Calculated properties

According to r²SCAN, the (120) surface plane of Y$_3$Cu [Pnma, No. 62] has a work function of 2.91 eV.
At the r²SCAN level, AlSi2P [I-42d] shows an average volume per atom of 20.7 Å³/atom.
According to r²SCAN, the (0001) surface of Al2Se3 [R-3c] has a surface energy σ of 0.16 J/m².
According to r²SCAN, Ti$_6$ON [P$\bar{3}$1c, No. 163] has a theoretical VBM–CBM gap of 0.00 eV.
According to r2SCAN+rVV10, Ca$_5$Bi$_2$Te$_2$S$_6$ [P$\bar{3}$m1, No. 164] has a calculated density of 4.55 g/cm3, an energy relative to competing phases of 22 meV per atom and a crystal binding energy relative to isolated atoms of 4.39 eV atom⁻¹.
According to r²SCAN, CaZn$_2$Ge$_2$ [I4/mmm, No. 139] has a net spin moment of 0.00 μB per atom.
According to r2SCAN+U+rVV10, the (0001) surface plane of ecandrewsite (ZnTiO$_3$) has an E$_{vac}$ − E$_{VBM}$ of 6.60 eV.
At the r²SCAN level, ordered FeGa$_{0.25}$Al$_{0.75}$ [Pmmm, No. 47] shows an average volume per atom of 12.8 Å³/atom.
At the r2SCAN+rVV10 level, CdI2-type MgI$_2$ shows a compression modulus of 18 GPa.
According to r²SCAN, Ca$_2$Zr$_3$O$_8$ [C2/m, No. 12] has a calculated density of 4.30 g/cm3, an energy relative to competing phases of 59 meV per atom and a crystal binding energy relative to isolated atoms of 6.95 eV atom⁻¹.
Measurements on MgAl2O4 (Fd-3m) find a cohesive energy of 6.101 eV per atom. Measurements on MgAl2O4 (spinel) find a density of 3.6 g/cm³ (polycrystal, true density of electrofused product, pores excluded). According to r²SCAN, CaTi2O4-type MgAl$_2$O$_4$ has a calculated density of 3.96 g/cm3, an energy relative to competing phases of 97 meV per atom and a crystal binding energy relative to isolated atoms of 6.05 eV atom⁻¹.
At the r²SCAN level, Na$_3$Ag$_8$Pb [R3m, No. 160] shows a theoretical VBM–CBM gap of 0.00 eV.